With Boltzmann equation in the hybrid HSE06+D3, we obtain for InGeTe (R-3m, #166) (remark: relaxed again to a volume 8% smaller than its try's) a share of the lattice thermal conductivity that is tunnelling between modes at 300 K by the Boltzmann equation in HSE06 of 0.34 % and a mean width of the phonons, as a share of their frequency, at 300 K by the Boltzmann equation in HSE06 of 0.53 %.
Calculations on YWB4 (Pbam, #55) with Boltzmann equation in the hybrid HSE06 yield a share of the lattice thermal conductivity that is tunnelling between modes at 300 K by the Boltzmann equation in HSE06 of 0.46 %, a ratio of the best direction's lattice thermal conductivity to the worst's at 300 K by the Boltzmann equation in HSE06 of 1.59, a lattice thermal conductivity in HSE06 at 300 K in the worst direction of 38.7 W/(m K), a mean width of the phonons, as a share of their frequency, at 300 K by the Boltzmann equation in HSE06 of 0.34 % and a mean lattice thermal conductivity at 300 K by the Boltzmann equation in HSE06 of 47.68 W/(m K).